| formula | symmetry | case | method | remark | result |
|---|---|---|---|---|---|
| low quartz (SiO<sub>2</sub>) | - | As atom occupying a Si lattice site complexed with a N atom occupying an O lattice site (As<sub>Si</sub>–N<sub>O</sub>), charge -1, spin 1/2, about C1 symmetry, nucleus: O with 1 Si at 1.60 Å and 1 As at 1.86 Å, 1.86 Å from the atom with the most spin | PBEsol on HSE06 geometries | this charge is never the stable one | a<sub>iso</sub>(¹⁷O) -99.8 MHz; ¹⁷O dipolar hyperfine coupling T (A∥ = a<sub>iso</sub> + 2T) -31.7 MHz; e²qQ/h for ¹⁷O -5.00 MHz; Voronoi atomic spin population ρ 0.195 electrons |
| monoclinic HfO<sub>2</sub> | P2<sub>1</sub>/c | Si atom occupying a Hf lattice site (Si<sub>Hf</sub>), charge +1, spin 1/2, about C1 symmetry, nucleus: O with 3 Hf at 2.07 to 2.19 Å and 1 O at 2.19 Å, with the most spin | HSE | - | a<sub>iso</sub>(¹⁷O) -73.0 MHz; ¹⁷O dipolar hyperfine coupling T (A∥ = a<sub>iso</sub> + 2T) -81.4 MHz; e²qQ/h for ¹⁷O -7.36 MHz; nuclear quadrupole coupling asymmetry η 0.03; Voronoi atomic spin population ρ 0.499 electrons; s-orbital spin population in the atom's PAW sphere 0.012 electrons |